Calculated properties

AsF⁻ formation by electron attachment to gas-phase AsF2 with loss of a neutral fluorine atom was studied in B2GP-PLYP-D3(BJ)//ωB97X-D3(BJ) (remark: not checked against measurements), where its thermochemical onset at 0 K equals 3.59 eV.

the gas-phase ion-pair formation e⁻ + ReOF3 → ReF3⁺ + O⁻ + e⁻ was studied in r²SCAN-D4//ωB97X-D3(BJ) (remark: not checked against measurements), where its thermochemical onset at 0 K equals 13.82 eV.

the gas-phase dissociative electron attachment e⁻ + Ge(OEt)3 → Ge(OEt)2⁻ + OEt was studied in r²SCAN-D4//ωB97X-D3(BJ) (remark: not checked against measurements; a structure keeps a stray imaginary mode), where its thermochemical onset at 0 K equals 1.11 eV.

Within PBE0-D3(BJ)//ωB97X-D3(BJ), the gas-phase dissociative ionization e⁻ + EtCHO → CH2CHO + CH3⁺ + 2 e⁻ (parent molecule: propanal) is found to have a thermochemical onset at 0 K of 13.43 eV.

Within PBE0-D3(BJ)//ωB97X-D3(BJ), the gas-phase dissociative electron attachment e⁻ + MgCl(NHMe) → Mg(NHMe) + Cl⁻ (remark: not checked against measurements) is found to have a thermochemical onset at 0 K of 1.18 eV.

Within PBE0-D3(BJ)//ωB97X-D3(BJ), the gas-phase dissociative electron attachment e⁻ + WO(OMe)2 → WO(OMe)⁻ + OCH3 (remark: not checked against measurements; a ground state's spin is unsure) is found to have a thermochemical onset at 0 K of 3.41 eV.

the gas-phase dissociative ionization e⁻ + MnCp2 → MnCp⁺ + Cp + 2 e⁻ was studied in r²SCAN-D4//ωB97X-D3(BJ) (remark: not checked against measurements; a ground state's spin is unsure), where its thermochemical onset at 0 K equals 9.78 eV.

Within B2GP-PLYP-D3(BJ)//ωB97X-D3(BJ), gas-phase SH⁺ formation via e⁻ + Te(SH)2 → Te(SH) + SH⁺ + 2e⁻ (remark: not checked against measurements) is found to have a thermochemical onset at 0 K of 12.42 eV.

Within ωB97M-V//ωB97X-D3(BJ), the gas-phase dissociative electron attachment e⁻ + MePO3H2 → CH3P(O)OH + OH⁻ (parent molecule: methylphosphonic acid) (remark: not checked against measurements) is found to have a thermochemical onset at 0 K of 3.42 eV.

the gas-phase dissociative electron attachment e⁻ + TaEtCl2 → TaCl2⁻ + C2H5 was studied in B2GP-PLYP-D3(BJ)//ωB97X-D3(BJ) (remark: not checked against measurements; a ground state's spin is unsure), where its thermochemical onset at 0 K equals 1.32 eV.

the gas-phase dissociative electron attachment e⁻ + SeH(OiPr) → Se(OiPr)⁻ + H was studied in r²SCAN-D4//ωB97X-D3(BJ) (remark: not checked against measurements), where its thermochemical onset at 0 K equals 1.11 eV.

Within CCSD(T)//ωB97X-D3(BJ), the gas-phase ion-pair formation e⁻ + SnMe2(OH)2 → SnMe2(OH)⁺ + OH⁻ + e⁻ (remark: not checked against measurements) is found to have a thermochemical onset at 0 K of 9.01 eV.

Within PBE0-D3(BJ)//ωB97X-D3(BJ), the process ZrHF3(g) + e⁻ → ZrF3(g) + H⁺(g) + 2e⁻ (remark: not checked against measurements) is found to have a thermochemical onset at 0 K of 16.64 eV.

electron-impact ion-pair formation from gas-phase PtOF2 giving PtF2⁺ and O⁻ was studied in r²SCAN-D4//ωB97X-D3(BJ) (remark: not checked against measurements), where its thermochemical onset at 0 K equals 12.77 eV.

Within B2GP-PLYP-D3(BJ)//ωB97X-D3(BJ), dissociative electron attachment to gas-phase AlCl2(OCH2CF3) yielding Cl⁻ and AlCl(OCH2CF3) (remark: not checked against measurements) is found to have a thermochemical onset at 0 K of 1.51 eV.

Within PBE0-D3(BJ)//ωB97X-D3(BJ), dissociative electron attachment to gas-phase CoCl2(OH) yielding Cl⁻ and CoCl(OH) (remark: not checked against measurements) is found to have a thermochemical onset at 0 K of -1.38 eV.

the process ZrCl2Br2(g) + e⁻ → ZrClBr2(g) + Cl⁺(g) + 2e⁻ was studied in PBE0-D3(BJ)//ωB97X-D3(BJ) (remark: not checked against measurements), where its thermochemical onset at 0 K equals 17.83 eV.

Within CCSD(T)//ωB97X-D3(BJ), electron-impact ion-pair formation from gas-phase ReO3(OH) giving ReO2(OH)⁺ and O⁻ (remark: not checked against measurements; some of this molecule's thresholds have a large triples correction) is found to have a thermochemical onset at 0 K of 13.92 eV.

Within ωB97M-V//ωB97X-D3(BJ), the gas-phase dissociative electron attachment e⁻ + SiF3(OtBu) → SiF2(OtBu) + F⁻ (remark: not checked against measurements) is found to have a thermochemical onset at 0 K of 3.74 eV.

dissociative electron attachment to gas-phase ZnCl2(PH3) yielding Cl⁻ and ZnCl(PH3) was studied in PBE0-D3(BJ)//ωB97X-D3(BJ) (remark: not checked against measurements), where its thermochemical onset at 0 K equals 0.96 eV.

the process C2F4(g) + e⁻ → C2F3(g) + F⁺(g) + 2e⁻ (parent molecule: tetrafluoroethylene) was studied in r²SCAN-D4//ωB97X-D3(BJ), where its thermochemical onset at 0 K equals 22.83 eV.

Within CCSD(T)//ωB97X-D3(BJ), the process NiCl2(g) + e⁻ → NiCl(g) + Cl⁺(g) + 2e⁻ (remark: not checked against measurements) is found to have a thermochemical onset at 0 K of 16.82 eV.

Within B2GP-PLYP-D3(BJ)//ωB97X-D3(BJ), dissociative electron attachment to gas-phase SO2Cl2 yielding Cl⁻ and SO2Cl (remark: not checked against measurements) is found to have a thermochemical onset at 0 K of -1.07 eV.

Within r²SCAN-D4//ωB97X-D3(BJ), dissociative electron attachment to gas-phase GaH2I yielding I⁻ and GaH2 (remark: not checked against measurements) is found to have a thermochemical onset at 0 K of 0.27 eV.